Simulation summary

r²SCAN gives Ba7Cl2F12 [P-6] a r2SCAN-calculated ε_inf of 2.57.

r²SCAN predicts that LiCuTe [F-43m] has a r2SCAN-calculated ε_inf of 9.47.

r²SCAN predicts that BeGaAsTe [P2221] has a r2SCAN-calculated ε_inf of 9.04.

r²SCAN gives PZT 20/80 [Cmm2] a r2SCAN-calculated ε_inf of 5.92.

r²SCAN gives Rb2Sc2Te3S [R3m] a r2SCAN-calculated ε_inf of 6.82.

r²SCAN gives RbSm2CuS4 [Cmcm] a r2SCAN-calculated ε_inf of 5.95.

r²SCAN predicts that α-cesium orthomolybdate [Pnma] has a r2SCAN-calculated ε_inf of 2.72.

r²SCAN gives InNbMoO7 [P21/m] a r2SCAN-calculated ε_inf of 5.17.

r²SCAN gives Ga2Al4O9 [P-3c1] a r2SCAN-calculated ε_inf of 3.35.

r²SCAN predicts that ordered W0.5Mo0.5O3 [Pmn21] has a r2SCAN-calculated ε_inf of 5.14.

r²SCAN predicts that Na8Ti8S31 [P1] has a r2SCAN-calculated ε_inf of 6.45.

r²SCAN gives HfSn2S6 [P-31m] a r2SCAN-calculated ε_inf of 7.12.